| formula | symmetry | case | theory | remark | result |
|---|---|---|---|---|---|
| the gas-phase dissociative electron attachment e⁻ + SiHMe2Cl → SiMe2Cl⁻ + H | - | - | CCSD(T)//ωB97X-D3(BJ) | not checked against measurements | reaction threshold energy from thermochemistry at 0 K 2.43 eV |
| CaF$_{2}$ | Fm-3m | (2 1 1)-oriented surface, fluorite structure, 15.5 Å thick slab, relaxed (1×1) surface cell, cleaved between atomic planes 1.11 Å apart, Ca/F-terminated on both sides, Ca atom 0.92 Å below the topmost atom | DFT (r2SCAN) | may depend on the slab's thickness | z − z$_{bulk}$ (z along the outward surface normal) 0.12 Å; in-plane displacement from the bulk position 0.27 Å; Bader charge 1.69 e; shortest Ca-F interatomic distance 2.216 Å |
| P at the coincidence interface of Cu(111) with β-Si3N4(0001) | - | one solute atom per 0.50 nm², matched at 9:1 surface cells, rotated by 0°, Si3N4 strained by -0.3% and -0.3% | DFT (PBEsol) | not checked against measurements; an idealized interface, with no sites tried inside the Si3N4 | solute binding energy at the most stable site relative to a substitutional site in bulk Cu, negative if bound -0.46 eV |
| transition state of the gas-phase reaction HfCp2Cl2 + SiF(OH)(OSiH3)2 → Hf(OSiF(OSiH3)2)CpCl2 + CpH | - | singlet path; second reactant: a molecular model of a silanol beside a fluoride; surface modeled: silica | ωB97X-D3(BJ) | - | absolute value of the imaginary frequency 1217 cm^-1; Hirshfeld group charge Q of the atoms originating from the first reactant 0.18 e |
| monoclinic Ga$_{2}$O$_{3}$ | - | gallium vacancy defect, charge -2, spin 1/2, on the Ga site with 4 O at a mean 1.84 Å, about Cs symmetry, nucleus: Ga with 4 O at 1.83 to 1.87 Å, 4.29 Å from the atom with the most spin | r2SCAN on HSE06 geometries | the state is in doubt | e²qQ/h for ⁶⁹Ga 15.0 MHz; N↑ − N↓ in the atom's Voronoi cell 0.000 electrons |
| fluorine-passivated α-Al$_{2}$O$_{3}$(0001) with 15.3 fluorine atoms per nm² | - | reaction Al(Me2amd)* + 2 F* → Al vacancy + AlF2(Me2amd)(g) (Me2amd = N,N'-dimethylacetamidinate) at a top Al atom (originally bonded to 3 O and 3 F), 1.37 nm² slab cell | ωB97M-V//r2SCAN+rVV10 | not checked against measurements | energy change on desorption of the etch product 2.18 eV |
| polar orthorhombic (Pca21) Hf0.5Zr0.5O2 with La on 6.25% of the cation sites and compensating vacancies on 1.56% of the O sites | - | (001) film at +2% biaxial strain, one quasi-random Hf15Zr15La2O63 cell | DFT (r2SCAN) | not checked against measurements | a lattice parameter 5.404 Å; b-axis length 5.179 Å; c-axis lattice parameter 5.070 Å |
| the gas-phase reaction HfCpCl3 + cyclo[NHSiH2NHSiH2] → Hf(cyclo[NSiH2NHSiH2])CpCl2 + HCl | - | second reactant: a molecular model of a silazane ring of two Si; surface modeled: silicon nitride | transition-state theory with Eckart tunneling on r2SCAN-D4//ωB97X-D3(BJ) | not checked against measurements; a structure keeps a stray imaginary mode; a lower saddle may exist | log10 of the high-pressure-limit rate constant (cm³ molecule⁻¹ s⁻¹) at 100 °C -22.0; log10 of the high-pressure-limit rate constant (cm³ molecule⁻¹ s⁻¹) at 200 °C -20.7; log10 of the high-pressure-limit rate constant (cm³ molecule⁻¹ s⁻¹) at 300 °C -19.8; log10 of the high-pressure-limit rate constant (cm³ molecule⁻¹ s⁻¹) at 400 °C -19.2 |
| single Ru adatom at a close-packed step of fcc Co(100) | - | - | r2SCAN+rVV10 | this method missed its lab check on barriers; the adatom is metastable, as it's lower once it enters or rearranges the surface | migration barrier on the upper terrace, by hopping 0.770 eV; activation energy for adatom hopping along the foot of the step 0.311 eV; step-down diffusion barrier via the hopping mechanism, relative to the upper-edge site 1.225 eV; Ehrlich–Schwoebel barrier for hopping (step-descent saddle energy minus terrace saddle energy) 0.447 eV; step-descent barrier by exchange, from the upper step edge 0.661 eV; step-edge (Ehrlich–Schwoebel) barrier for interlayer exchange, descent saddle minus terrace saddle -0.117 eV |
| vacuum-separated ZrO$_{2}$ (101) slab containing 4 cation planes and constructed from the non-centrosymmetric orthorhombic structure (space group Pca2_1) | - | polar c axis, 37 Å² surface cell with 3 H$_{2}$O adsorbed per face and 1 H⁺ moved from the P+ face to the P− face | r2SCAN+rVV10 | not checked against measurements | distance between cation planes 1 and 2, counting from the positively polarised side 1.642 Å; distance between cation planes 2 and 3, counting from the positively polarised side 1.929 Å; distance between cation planes 3 and 4, counting from the positively polarised side 1.759 Å |
| an isolated pair of neutral Co and Au atoms | - | lowest electronic state found, relative to the separate atoms | scalar-relativistic PBE0 | not checked against measurements | pair interaction energy at an interatomic distance of 0.8 Å 435.5 eV; pair interaction energy at an interatomic distance of 0.9 Å 260.6 eV; pair interaction energy at an interatomic distance of 1 Å 161.0 eV; pair interaction energy at an interatomic distance of 1.1 Å 101.6 eV; pair interaction energy at an interatomic distance of 1.2 Å 64.66 eV; pair interaction energy at an interatomic distance of 1.3 Å 41.31 eV |
| GaN(0001) with 3/4 ML of F (1 ML = one per top-layer Ga atom) | - | surface N atom (bonded to 4 Ga; 2.3 Å below the surface's top heavy atom; one of 7 alike) | PBEsol ΔSCF on r2SCAN+rVV10 geometries | its lab check passed, but had no case like this; the slab has an unscreened polarization field; the slab's own field lowers the top's lines by roughly 0.2 eV against the substrate's | ΔBE(N 1s) vs. the substrate peak 0.04 eV |
| W | Im-3m | free-standing (100) nanofilm (thickness 0.63 nm), 4 atomic layers thick, [011] transport direction, T = 300 K | PBEsol + non-self-consistent spin-orbit coupling on rescaled r2SCAN geometries | not checked against measurements; functionals differ widely on its moments | ballistic conductance per unit width 7.20 G₀/nm; ballistic conductance per unit area 0.883 ×10¹⁵ S/m²; per-area ballistic conductance ratio (G/A)/(G/A)_bulk 1.07; ratio of electrical conductivity to that of the bulk for a common constant relaxation time 0.437 |
| gaseous SnF3I | - | name: trifluoroiodotin | CCSD(T)//ωB97X-D3(BJ) | not checked against measurements; probably a little low, as the bonds to iodine come out too short | vertical electron affinity EA_v 1.39 eV; anion vertical electron detachment energy (VEDE) 3.59 eV |
| SiH3Cl adsorbed on Si-terminated C54-TiSi2(111) precovered with 10.3 Cl per nm² | - | 1.36 nm² cell | RPBE//rev-vdW-DF2 | the same calculation in rev-vdW-DF2 missed its lab check on clean surfaces; the surface itself rearranges; the layer rearranges into a lower form than its reference; the layer has a lower arrangement that the search missed; may include a further rebuilding of the surface | E$_{ads}$ (negative if bound) 0.21 eV |
| rutile (TiO$_{2}$) | - | substitutional tungsten impurity at the titanium site, charge +1, spin 1/2, about D2h symmetry, nucleus: Ti with 6 O at 1.94 to 2.00 Å, 3.6 Å from the atom with the most spin, mean of 4 alike | PBEsol on HSE06 geometries | hardly checked against measurements for such a metal | ⁴⁷Ti isotropic hyperfine coupling constant -3.33 MHz; anisotropic HFCC b(⁴⁷Ti) in A∥ = A$_{iso}$ + 2b -0.54 MHz |
| 0.25 ML O(hcp)/Ru(0001)-(2×2) | - | reacted SiMe2Cl2 (split into C2H6ClSi (on O and Ru) and Cl (on Ru)), θ = 0.99 nm⁻² | r2SCAN on r2SCAN+rVV10 geometries | other products may be lower | adsorbate-modified work function 4.28 eV |
| single W_Si defect 4.5 Å beneath the Si-terminated IrSi(011) surface | - | unit cell with b < a < c | BEEF-vdW on rescaled rev-vdW-DF2 geometries | the same calculation in rev-vdW-DF2 missed its lab check on pure metals; a whole plane shifted sideways, so it may depend on the slab's size | E$_{f}$(W_Si) with respect to solid W and Si 2.28 eV |
| SiN:H (Si-rich, amorphous, H content 13 at.%, model Si$_{52}$N$_{56}$H$_{16}$) | - | reaction Si-H + H2O → Si-OH + H2 of one molecule with one Si-H bond, at one 1.49 Å bond picked as typical, with the attacked Si bonded to 1 H, 1 N and 2 Si, and the leaving H to 1 Si, with the molecule beside it, before it reacts | r2SCAN+rVV10 | the glass is a bond-switching model | net Bader charge of the silicon atom under attack 1.48 e; net atomic charge of the leaving H from Bader analysis -0.66 e; QTAIM charge of the molecule's O atom -1.27 e; atoms-in-molecules (AIM) net charge of the transferred hydrogen 0.63 e |
| MoCl$_{5}$ adsorbed on the Mo(110) surface precovered with 23.2 × 10^14 B atoms/cm² | - | slab cell with a surface area of 1.12 nm² | r2SCAN+rVV10//rev-vdW-DF2 | the same calculation in rev-vdW-DF2 missed its lab check on clean surfaces; an adsorbed state may be short-lived; it may split as it lands; it binds differently on the clean surface | ΔE$_{ads}$ relative to the clean surface (positive = weaker adsorption) 5.40 eV |
| gas-phase reaction HCl + Si(OSiH3)3 → H + SiCl(OSiH3)3 | - | second reactant: a molecular model of an E′ centre, which is a threefold Si with an unpaired electron; surface modeled: silica | transition-state theory with Eckart tunneling on PW6B95-D3(BJ)//ωB97X-D3(BJ) | not checked against measurements | log10 of the high-pressure-limit rate constant (cm³ molecule⁻¹ s⁻¹) at 100 °C -17.9; log10 of the high-pressure-limit rate constant (cm³ molecule⁻¹ s⁻¹) at 200 °C -16.9; log10 of the high-pressure-limit rate constant (cm³ molecule⁻¹ s⁻¹) at 300 °C -16.2; log10 of the high-pressure-limit rate constant (cm³ molecule⁻¹ s⁻¹) at 400 °C -15.7 |
| amorphous phase of In-Ga-Zn-O with 1:4:1 cation stoichiometry | - | In atom (bonded to 5 O at 2.08 to 2.20 Å), defect-free quenched configuration #2 | r2SCAN with semicore states | such values missed their lab check, which had only other elements; a learned potential made the glass | ¹¹⁵In NMR quadrupolar coupling parameter C_Q 105 MHz |
| Si$_{2}$ON$_{2}$ | Cmc2$_{1}$ | substitutional gallium impurity at the silicon site | hybrid DFT (HSE06) | - | nearest-neighbour Ga–O distance, charge state +1 1.75 Å; Ga dopant offset from the lattice site at q = +1 0.16 Å; nearest-neighbour Ga–O distance, charge state 0 1.78 Å; Ga dopant offset from the lattice site at q = 0 0.17 Å; nearest-neighbour Ga–O distance, charge state -1 1.81 Å; Ga dopant offset from the lattice site at q = -1 0.07 Å |
| electron ionization of gaseous BCl(OH$_{2}$) with neutral loss of BCl to leave H$_{2}$O⁺ and 2 free electrons | - | - | ωB97M-V//ωB97X-D3(BJ) | not checked against measurements | reaction threshold energy from thermochemistry at 0 K 12.58 eV |